- polar orthorhombic (Pca21) Hf0.5Zr0.5O2 with Ba on 3.12% of the cation sites and compensating vacancies on 1.56% of the O sites, -3% biaxial strain relative to the polar phase's (111) plane, lowest-energy orientation for this phase, one Zr16Hf15BaO63 SQS cell: r2SCAN+rVV10 average QTAIM atomic charge of Ba 1.52 e, average QTAIM atomic charge of Hf 2.71 e, average QTAIM atomic charge of Zr 2.68 e, average QTAIM atomic charge of O -1.35 e